First-principles data

Hf2TaC2 (hafnium tantalum carbide) (R-3m, No. 166), in the Hf2ZrC2 lattice; PBEsol; bulk resistivity × MFP, c direction: 14.99 10⁻¹⁶ Ω m²
Y3GaN (yttrium gallium nitride) (Pm-3m, No. 221), uniaxial [001] strain of +0.8%; r²SCAN; bulk resistivity × MFP, c direction: 21.98 10⁻¹⁶ Ω m²; E(ε) − E(0): 0.792 meV/atom; uniaxial stress σ (positive in tension): 1.455 GPa
Au5Cu intermetallic (P4/mmm, No. 123); r²SCAN; bulk resistivity × MFP, c direction: 9.261 10⁻¹⁶ Ω m²
BaCd2PtSi (barium cadmium platinum silicide) (I4mm, No. 107); r²SCAN; bulk resistivity × MFP, c direction: 14.39 10⁻¹⁶ Ω m²
AuInSn (P63mc); PBEsol; bulk resistivity × MFP, c direction: 11.95 10⁻¹⁶ Ω m²; relative total energy (F-43m phase taken as zero): 59.04 meV/atom
ZrTiAu (I4mm), on the lattice of ZrTiPd; r²SCAN; bulk resistivity × MFP, c direction: 24.23 10⁻¹⁶ Ω m²
YRuSi (yttrium ruthenium silicide) (P4/nmm, No. 129), in the YNiSi lattice; r²SCAN; bulk resistivity × MFP, c direction: 15.09 10⁻¹⁶ Ω m²
Mo4WRu intermetallic (P4/mmm, No. 123), in the Ta4WRu lattice; r²SCAN; bulk resistivity × MFP, c direction: 17.14 10⁻¹⁶ Ω m²
CaPdRhP2 (I-4m2), on the lattice of CaPdNiP2; r²SCAN; bulk resistivity × MFP, c direction: 10.22 10⁻¹⁶ Ω m²
CuIn intermetallic (P6/mmm, No. 191); r²SCAN; bulk resistivity × MFP, c direction: 10.54 10⁻¹⁶ Ω m²
CdHfZn4 intermetallic (P6/mmm, No. 191); r²SCAN; bulk resistivity × MFP, c direction: 11.61 10⁻¹⁶ Ω m²
PtRh2 intermetallic (P-3m1, No. 164), in the PtPd2 lattice; PBEsol; bulk resistivity × MFP, c direction: 4.277 10⁻¹⁶ Ω m²
Y2Rh3Cu intermetallic (R-3m, No. 166); r²SCAN; bulk resistivity × MFP, c direction: 12.31 10⁻¹⁶ Ω m²
YScSi (yttrium scandium silicide) (P4/nmm, No. 129); r²SCAN; bulk resistivity × MFP, c direction: 23.94 10⁻¹⁶ Ω m²
tungsten mononitride (P-62m, No. 189); PBEsol; bulk resistivity × MFP, c direction: 6.015 10⁻¹⁶ Ω m²
BaAu3Si (barium gold silicide) (I4mm, No. 107); r²SCAN; bulk resistivity × MFP, c direction: 17.30 10⁻¹⁶ Ω m²
PtAl4Sn intermetallic (P4/mmm, No. 123), in the PtAl4Ge lattice; PBEsol; bulk resistivity × MFP, c direction: 22.08 10⁻¹⁶ Ω m²
Ca2Ag3La intermetallic (P4/mmm, No. 123); PBEsol; bulk resistivity × MFP, c direction: 15.67 10⁻¹⁶ Ω m²
TaMo2W3 intermetallic (P4/mmm, No. 123); r²SCAN; bulk resistivity × MFP, c direction: 9.106 10⁻¹⁶ Ω m²
Zr2Ga intermetallic (P6_3/mmc, No. 194); r2SCAN+D3(BJ); bulk resistivity × MFP, c direction: 6.906 10⁻¹⁶ Ω m²
BeCu2 (I4/mmm); r²SCAN; bulk resistivity × MFP, c direction: 8.874 10⁻¹⁶ Ω m²
TiRhCuSi2 (titanium rhodium copper silicide) (I-4m2, No. 119); r²SCAN; bulk resistivity × MFP, c direction: 21.24 10⁻¹⁶ Ω m²
Cd2PtAg intermetallic (P4/mmm, No. 123); r²SCAN; bulk resistivity × MFP, c direction: 9.687 10⁻¹⁶ Ω m²
AlB2-type tantalum diboride; PBEsol; bulk resistivity × MFP, c direction: 5.556 10⁻¹⁶ Ω m²